Computed values

Ag atom inserted into amorphous HfO$_{2}$, charge state +1, averaged over cells / RPA on r²SCAN's orbitals (remark: not checked against measurements; a learned potential made the glass; a lower path may be missing; the glass settles at the lowest site, which raises the barrier; from 1 of 4 cells) / change from r2SCAN in the barrier to migrate 10 Å from its lowest site 0.18 eV